Relaxed structures from a DFT study of the reaction H2O(g) → OH* + H* (dissociative adsorption; OH goes to the Ga atom and H to the As atom) at two top atoms that face each other across a trough (bare Ga and bare As) on clean GaAs(110)

They can include metastable forms and reference structures, such as a clean host or a free molecule. Learned potentials proposed many of the starting structures, and made any amorphous part.

A slab (As30Ga30H14O), relaxed in r2SCAN+rVV10 with the first 24 atoms held:
75
Lattice="11.9806 0 0 0 11.2954 0 0 0 25" pbc="T T F"
H 0 0.529 6.033
H 3.994 0.529 6.033
H 7.987 0.529 6.033
H 1.997 3.73 6
H 5.99 3.73 6
H 9.984 3.73 6
H 0 6.176 6.033
H 3.994 6.176 6.033
H 7.987 6.176 6.033
H 1.997 9.378 6
H 5.99 9.378 6
H 9.984 9.378 6
As 0 1.412 7.282
As 3.994 1.412 7.282
As 7.987 1.412 7.282
Ga 1.997 2.824 7.282
Ga 5.99 2.824 7.282
Ga 9.984 2.824 7.282
As 0 7.06 7.282
As 3.994 7.06 7.282
As 7.987 7.06 7.282
Ga 1.997 8.472 7.282
Ga 5.99 8.472 7.282
Ga 9.984 8.472 7.282
Ga 0 5.574 9.245
Ga 3.995 5.57 9.238
Ga 7.986 5.57 9.238
Ga 0 11.223 9.243
Ga 3.99 11.222 9.245
Ga 7.991 11.222 9.245
As 1.995 4.158 9.296
As 5.99 4.157 9.286
As 9.985 4.159 9.296
As 1.994 9.81 9.292
As 5.991 9.815 9.289
As 9.986 9.81 9.292
Ga 5.99 2.72 11.24
As 0 1.303 11.277
As 3.991 1.307 11.275
As 7.99 1.307 11.274
Ga 1.996 2.73 11.263
Ga 9.985 2.73 11.263
As 0 6.97 11.269
As 3.994 6.977 11.253
As 7.987 6.977 11.253
Ga 1.997 8.394 11.264
Ga 5.99 8.402 11.262
Ga 9.984 8.394 11.265
As 5.991 4.147 13.201
As 2 4.169 13.255
As 9.981 4.17 13.255
Ga 0 5.583 13.319
Ga 4.011 5.576 13.283
Ga 7.97 5.577 13.284
As 2.014 9.817 13.272
As 5.99 9.84 13.264
As 9.967 9.818 13.272
Ga 0 11.223 13.348
Ga 3.998 11.276 13.376
Ga 7.983 11.276 13.375
Ga 2.001 2.34 14.834
Ga 9.978 2.34 14.834
Ga 1.981 7.975 14.827
Ga 5.99 7.997 14.806
Ga 9.999 7.975 14.827
Ga 5.989 2.538 15.022
As 0 1.155 15.488
As 4.007 1.193 15.512
As 7.973 1.194 15.512
As 0 6.769 15.497
As 4.004 6.785 15.451
As 7.977 6.786 15.452
H 5.221 4.608 16.47
H 6.759 4.602 16.477
O 5.987 4.007 16.562

A slab (As30Ga30H14O), relaxed in r2SCAN+rVV10 with the first 24 atoms held:
75
Lattice="11.9806 0 0 0 11.2954 0 0 0 25" pbc="T T F"
H 0 0.529 6.033
H 3.994 0.529 6.033
H 7.987 0.529 6.033
H 1.997 3.73 6
H 5.99 3.73 6
H 9.984 3.73 6
H 0 6.176 6.033
H 3.994 6.176 6.033
H 7.987 6.176 6.033
H 1.997 9.378 6
H 5.99 9.378 6
H 9.984 9.378 6
As 0 1.412 7.282
As 3.994 1.412 7.282
As 7.987 1.412 7.282
Ga 1.997 2.824 7.282
Ga 5.99 2.824 7.282
Ga 9.984 2.824 7.282
As 0 7.06 7.282
As 3.994 7.06 7.282
As 7.987 7.06 7.282
Ga 1.997 8.472 7.282
Ga 5.99 8.472 7.282
Ga 9.984 8.472 7.282
Ga 0.002 5.571 9.243
Ga 3.996 5.572 9.242
Ga 7.984 5.569 9.237
Ga 0.002 11.223 9.244
Ga 3.99 11.225 9.246
Ga 7.989 11.222 9.243
As 1.996 4.158 9.295
As 5.99 4.156 9.29
As 9.984 4.161 9.294
As 1.995 9.81 9.291
As 5.99 9.814 9.289
As 9.986 9.81 9.291
As 3.989 1.312 11.276
As 7.986 1.313 11.269
As 11.977 1.309 11.274
Ga 1.994 2.735 11.266
Ga 5.985 2.728 11.252
Ga 9.982 2.736 11.26
As 0.006 6.964 11.267
As 3.994 6.97 11.262
As 7.988 6.976 11.251
Ga 2.001 8.393 11.261
Ga 5.988 8.396 11.256
Ga 9.991 8.386 11.256
As 5.987 4.162 13.219
As 2 4.17 13.259
As 9.979 4.172 13.257
Ga 0 5.584 13.324
Ga 4.001 5.589 13.317
Ga 7.971 5.585 13.284
As 2.006 9.831 13.257
As 5.987 9.837 13.251
As 9.974 9.805 13.26
Ga 7.99 11.249 13.342
Ga 11.977 11.228 13.339
Ga 3.998 11.273 13.368
Ga 2.018 2.343 14.838
Ga 9.993 2.332 14.823
Ga 1.985 7.995 14.814
Ga 5.955 8.005 14.804
Ga 9.993 7.971 14.827
Ga 6.02 2.508 14.987
As 7.954 6.801 15.447
As 0.012 1.153 15.485
As 4.025 1.19 15.505
As 7.995 1.155 15.476
As 0.002 6.783 15.492
As 3.98 6.799 15.479
H 6.713 4.704 16.353
O 6.185 3.914 16.592
H 6.604 3.538 17.376
